Computed values

PET-OMAD-S (machine-learned potential) predicts that the (10-10) surface of PdZn5 (space group P-62m) (8.2 Å film) has a surface energy of 1.2 J m⁻².
PET-OMat-S (machine-learned potential) gives potassium azide(10-10) surface (space group R-3m) (10.7 Å thick film) a surface energy of 0.3 J m⁻².
BLYP gives Au2CuSc3(110) surface (space group P4/mmm) (7.0 Å thick film) (remark: doubtful: it includes the strain energy of another functional's geometry) a surface energy of 1.0 J m⁻².
PET-MAD-S 1.6 (machine-learned potential) predicts that Pd3Ta(100) surface (space group P21/m) (9.5 Å thick film) has a surface energy of 1.9 J m⁻².
r2SCAN+rVV10 gives the (100) surface of BaPdO3 (space group C2/m) (4.9 Å film) a surface energy of 0.7 J m⁻².
HSE06 predicts that CoNi3Pt2(010) surface (space group Cm) (7.9 Å thick film) (remark: doubtful: it includes the strain energy of another functional's geometry) has a surface energy of 1.9 J m⁻².
PBEsol gives At3CsK2(10-10) surface (space group P-3m1) (9.0 Å thick film) a surface energy of 0.2 J m⁻².
r2SCAN predicts that the (110) surface of ScPtAgIn (space group F-43m) (9.3 Å film) has a surface energy of 1.1 J m⁻².
HSE06 gives As3GeInZn(010) surface (space group Cm) (8.2 Å thick film) (remark: doubtful: it includes the strain energy of another functional's geometry) a surface energy of 0.5 J m⁻².
SOGGA gives Ni3RuY4(110) surface (space group P4/mmm) (7.1 Å thick film) (remark: doubtful: it includes the strain energy of another functional's geometry) a surface energy of 1.5 J m⁻².
r2SCAN gives Ag6As5Ba2(101) surface (space group I4/mmm) (4.5 Å thick film) a surface energy of 0.6 J m⁻².
LDA gives trirutile-type Bi2MgO6(001) surface (14.7 Å thick film) (remark: doubtful: it includes the strain energy of another functional's geometry) a surface energy of 2.0 J m⁻².